Simulation summary

With rev-vdW-DF2, we obtain for CHOH adsorbed on the (110) facet of Mo5Si3 with Si as the terminating layer a net Bader charge on the adsorbate of -0.88 e, a work function change on adsorption (one adsorbate per 1.01 nm²) of -0.31 eV and a highest harmonic wavenumber of the adsorbate of 3426 cm-1.

Calculations on an ordered monolayer of the phosphonic acid C10H6F17O3P (R-PO(OH)2 → RPO3H* + ½ H2, R = 1H,1H,2H,2H-perfluorodecyl) on bare Cu(111) (3.04 molecules per nm², 1 per cell) with optB88-vdW on rev-vdW-DF2 geometries (remark: not checked against measurements; noisy by about 0.05 eV) yield a work function of the uncoated surface of 5.06 eV.

With r²SCAN, we obtain for the coherent twin boundary with (111) as the twin plane in cubic germanium (Ge) (Fd-3m) (under 3% compressive strain along the plane's normal, counting the work against that constant stress) an expansion normal to the fault of 0.02 Å.

With transition-state theory on r2SCAN+rVV10, we obtain for the reaction HfCl4 → HfCl4* (between the inhibitors) at a full inhibitor layer of (dimethylamino)trimethylsilane (bound by SiMe3(NMe2) → SiC5H14N* + ½ H2; 2.0 per nm²) on W(110) (clean surface) (1.48 nm² cell, gas at 10 Pa) (remark: not checked against measurements; from a constrained structure, not a true saddle; the inhibitors move aside, over an unknown barrier; the top may be a constrained point on the way into the layer; with estimated vibrations) a log10 of the net rate per site in s⁻¹, ignoring competing reactions (150 °C) of -0.1, a log10 of the net rate per site in s⁻¹, ignoring competing reactions (250 °C) of -0.2 and a log10 of the net rate per site in s⁻¹, ignoring competing reactions (350 °C) of -0.3.

Calculations on trigonal Cu2Al3 (P-3m1) (0.2 at.% excess Al) with r2SCAN + dilute-defect thermodynamics (remark: this method missed its lab check on diffusion in compounds) yield an effective activation energy at 300 °C of diffusion by the Al vacancy, formation plus migration (along c) of 1.39 eV and an effective activation energy at 300 °C of diffusion by the Al interstitial, formation plus migration (along c) of 2.09 eV.

Calculations on the gas-phase dissociative ionization e⁻ + GaMe3(SMe2) → GaMe3 + Me2S⁺ + 2 e⁻ with r2SCAN-D4//ωB97X-D3(BJ) (remark: not checked against measurements) yield a thermochemical threshold energy at 0 K of 8.98 eV.

With r2SCAN with semicore states, we obtain for an In atom (bonded to 5 O at 2.06 to 2.41 Å) in amorphous InGaZnO4 of low density (5.53 g/cm³) (defect-free, quenched sample 7) (remark: such values missed their lab check, which had only other elements; a learned potential made the glass) a quadrupole coupling C_Q of ¹¹⁵In of 130 MHz.

Calculations on wurtzite AlN with Mg on 8.33% of the cation sites and Ti on 8.33% of the cation sites (stress-free, one quasi-random Al40Mg4Ti4N48 cell) with r2SCAN+rVV10 yield a mean Bader charge of Al of 2.50 e, a mean Bader charge of Mg of 1.69 e, a mean Bader charge of Ti of 2.05 e and a mean Bader charge of N of -2.39 e.

With HSE06 on r2SCAN geometries, we obtain for an O atom (bonded to 1 In, 2 Ga and 1 Zn at 1.83 to 2.30 Å) in amorphous In-Ga-Zn oxide (In:Ga:Zn = 1:2:1) (defect-free, quenched sample 1) (remark: such values missed their lab check; a learned potential made the glass) a quadrupole coupling C_Q of ¹⁷O of 2.39 MHz.

Calculations on the gas-phase dissociative electron attachment e⁻ + SiCl(NHMe) → Si(NHMe)⁻ + Cl with B2GP-PLYP-D3(BJ)//ωB97X-D3(BJ) (remark: not checked against measurements; a ground state's spin is unsure) yield a thermochemical threshold energy at 0 K of 4.48 eV.

Calculations on N substitutional at the Se site of freestanding single-layer 1T-HfSe2 with r2SCAN+rVV10 with spin–orbit coupling (remark: a shallow level, mostly set by the cell's size; depends on the cell's size; such values missed their lab check) yield a transition level above valence band (0/-1) of 0.15 eV, a transition level below conduction band (0/-1) of 0.63 eV and a transition level relative to the vacuum level (0/-1) of -5.56 eV.

With HSE, we obtain for a Pt interstitial defect in gallium(III) nitride (GaN) (net spin 0 μB at charge +2 and 1 μB at charge +1) (remark: other motions may carry the capture; such barriers missed their lab check, and real ones can be far lower) a Marcus capture barrier (electron capture at charge +2) of 0.69 eV.

With r2SCAN+rVV10, we obtain for the reaction Ru(EtCp)2 → Ru(EtCp)* + EtCp* (Ru(EtCp)2 = bis(ethylcyclopentadienyl)ruthenium) on Ru(0001) (clean surface) (1.01 nm² cell) (remark: this method missed its lab check on barriers; a higher saddle may lie on the way; a structure isn't fully relaxed) a transition-state energy (relative to the separated reactants) of -0.88 eV.

Calculations on antiperovskite Ti3InC (r2SCAN structure) with r2SCAN with spin–orbit coupling yield a product ρλ of resistivity and mean free path (constant mean free path) of 16.6 ×10⁻¹⁶ Ω m².

With ωB97M-V/SMD//B3LYP-D4, we obtain for the fourth transition state in the aqueous cleavage of the Si-N bond of Si(NH2)2-NH in the ring Si(NH2)2NH(SiH2NH)2 (a cluster model of silicon nitride) by OH⁻ (3 further explicit waters, etchant at 1 mol/L, associative path; at this point: Si-N breaks and 2 H transfers) a Si-N Wiberg bond order (bond to the leaving group) of 0.35, an intrinsic atomic orbital charge on the central Si of 1.72 e and an intrinsic atomic orbital charge on the leaving N of -0.97 e.

Calculations on In on the Y site in monoclinic YAl3N4 (Cm) (an ordered alloy) with DD-RSH-CAM (remark: this charge state isn't settled) yield a distance from the In atom to its nearest neighbour, N (charge +1) of 2.07 Å, a displacement of the In atom from the lattice site (charge +1) of 0.17 Å, a distance from the In atom to its nearest neighbour, N (charge 0) of 2.07 Å and a displacement of the In atom from the lattice site (charge 0) of 0.05 Å.

With ωB97M-V/SMD//B3LYP-D4 with 12 explicit outer waters, we obtain for aqueous [Zn(C4H5NO4)(H2O)3] (octahedral, singlet, ligand bound by 1 amine N and 2 carboxyl O; ligand, in any protonation state: iminodiacetate) a total intrinsic atomic orbital charge on the outer waters of 0.08 e.

With DD-r2SCAN, we obtain for a Cu interstitial defect in alpha-quartz silicon dioxide (P3221) (net spin 1 μB at charge 0 and 0 μB at charge -1, in a metastable form at charge 0) (remark: one charge is never the lowest (negative U); such values missed their lab check) a relaxation energy (charge 0, from the geometry of charge -1) of 1.17 eV, a Huang Rhys factor (charge 0, from the geometry of charge -1) of 38, an effective phonon energy (charge 0, along the 0/-1 configuration coordinate) of 24 meV, a relaxation energy (charge -1, from the geometry of charge 0) of 1.34 eV, a Huang Rhys factor (charge -1, from the geometry of charge 0) of 44 and an effective phonon energy (charge -1, along the 0/-1 configuration coordinate) of 24 meV.

With r2SCAN with spin–orbit coupling + Boltzmann transport with a constant mean free path, we obtain for hexagonal La3ZrSb5 (P63/mcm) (r2SCAN structure) (remark: the same calculation in r2SCAN missed its lab check; without dispersion, so weakly bound layers or chains may lie too far apart; may not be converged; so anisotropic that a polycrystal's value can lie far from the mean) an apparent carrier density from the size of the mean Hall coefficient at 295 K of 0.834 ×10²² cm⁻³ and a Hall mobility at 295 K per nm of mean free path of 1.82 cm²/(V s).

With ωB97M-V//r2SCAN+rVV10, we obtain for the reaction O-H* + O-HfCl3* → (O)2HfCl2* + HCl (later ligand exchange; following O-H* + HfCl4 → O-HfCl3* + HCl; the grafted Hf is bonded to two O and one OH of the surface) on hydroxylated (-111) surface of monoclinic HfO2, bearing 2.3 terminal and 2.3 bridging OH groups per square nanometre (1.31 nm² cell) (remark: r2SCAN+rVV10 missed its lab check on barriers) an activation barrier of 1.66 eV, a reverse barrier (from the adsorbed products) of 0.03 eV and an overall barrier (largest rise from any state to a later one, desorption included) of 2.19 eV.

With one-shot HSE06 on r2SCAN+rVV10 orbitals and geometries, we obtain for the 4-cation-layer free-standing (001) slab of α-PbO2-structured TiO2 (Pbcn) (indexed on a 4.5 × 5.5 × 4.9 Å cell, bare) (remark: not checked against measurements; one-shot gaps come out too wide in this compound; the k-mesh can miss a band edge) an electron affinity (from the bulk band edge, mean of both faces) of 3.54 eV.

With CCSD(T)//ωB97X-D3(BJ), we obtain for the gas-phase dissociative ionization e⁻ + InH(OMe)2 → InH(OMe) + OCH3⁺ (rearranged) + 2 e⁻ (remark: not checked against measurements) a thermochemical threshold energy at 0 K of 10.37 eV.

With ωB97X-D3(BJ), we obtain for the reactant complex of the gas-phase abstraction Ru(chd)(CO)3 + NH2 → Ru(cyclo[CH2CHCHCHCHCH])(CO)3 + NH3 (doublet; chd: 1,3-cyclohexadiene) a C-H distance (bond that the reaction breaks) of 1.10 Å, a C-H Mayer bond order (bond that the reaction breaks) of 0.94, a N-H distance (bond that the reaction forms) of 2.57 Å and a N-H Mayer bond order (bond that the reaction forms) of 0.00.

With B2GP-PLYP-D3(BJ)//ωB97X-D3(BJ), we obtain for the gas-phase dissociative ionization e⁻ + WClBr4 → WClBr3⁺ + Br + 2 e⁻ (remark: not checked against measurements) a thermochemical threshold energy at 0 K of 9.96 eV.